Calculated properties

Q: What does revTPSS give for Pt4S6TeSe in Cm, no. 8 (remark: doubtful: it includes the strain energy of another functional's geometry)?
A: The formation enthalpy is -0.28 eV per atom.

Q: What does HISS give for KNaRu2O6 in C2/c, no. 15 (remark: not the ground state)?
A: The magnetic moment per atom is 0.20 μ_B/atom.

Task: estimate the r2SCAN result for a (101) film of Hf3Ru2Pd (~12 Å slab cut parallel to {310} of the cubic parent structure, with Co occupying the outermost Ru sites) (remark: doubtful).
Answer: work function Φ 4.01 eV

Task: estimate the PBEsol result for Tl2HgSnTe4 in I-42m.
Answer: bulk modulus 26 GPa

Q: What does HSE06+D3(BJ) give for a sheet of 4Ha-tantalum(IV) selenide (1 ML)?
A: The density of states N(E) averaged over approximately E_F ± 0.2 eV is 0.661 states/eV per atom.

Task: estimate the HSE06 result for an Al substitutional on In in MAX-phase Zr2InN (1/8 substitution).
Answer: density of states N(E) averaged over approximately E_F ± 0.4 eV 0.319 states/eV per atom

Task: estimate the PBEsol result for Ga3Al2As3Sb2 in Cm, no. 8 (remark: without LO-TO splitting).
Answer: highest phonon wavenumber at q = 0 (without LO–TO splitting) 340 cm-1

Task: estimate the BEEF-vdW result for a Hg substitutional on Ag in silver(I) tricyanomethanide in Ima2, no. 46 (1/4 substitution) (remark: doubtful: it relaxed to a cell whose proportions differ from the given one's by over 8%).
Answer: ΔE_sub 1.20 eV

Task: estimate the PBEsol+DMFT result for a neutral native La interstitial in SrLaCoH6 in F-43m, no. 216 (supercell size: 36 atoms).
Answer: largest paramagnetic-state d-shell local moment at long times 0.479 Bohr magnetons and maximum instantaneous local moment of a d shell 1.377 Bohr magnetons

Q: What does SevenNet-0 (machine-learned potential) give for La4Y4Sn3GeO2 in Amm2, no. 38?
A: The bulk modulus is 64 GPa.

Q: What does r2SCAN give for the neutral S vacancy in AlSnS2 in R-3m, no. 166 (supercell size: 28 atoms)?
A: The density of states N(E) averaged over approximately E_F ± 0.4 eV is 0.122 states/eV per atom.

Task: estimate the r2SCAN+SOC result for the (001) surface of Mg2Ir3Zn6 in C2/m (9.5 Å film).
Answer: work function Φ 3.98 eV